{"compound": "gas-phase dissociative ionization e⁻ + RuCpH(CO)2 → RuCpH(CO) + CO⁺ + 2 e⁻", "method": "PBE0-D3(BJ)//ωB97X-D3(BJ)", "remark": "not checked against measurements", "thermodynamic threshold (T = 0 K) [eV]": 16.59}
{"compound": "Si(100)-(2×1), with one Br on each dimer atom", "system": "one impact of a neutral 25 eV Ar atom, incident along the normal, aimed at a point 0.1 Å from the highest atom, which is Br, on a line that passes 0.10 Å from Br 2.1 Å above the top and 0.70 Å from Si at the top, slab at 0 K, depths below the host's highest atom, negative above it", "method": "r2SCAN molecular dynamics", "remark": "one trajectory, not a mean", "ΔE_pot at 48.8 fs [eV]": 3.56, "ΔE_pot at 89.7 fs [eV]": 9.10, "ΔE_pot at 467.7 fs [eV]": 8.99}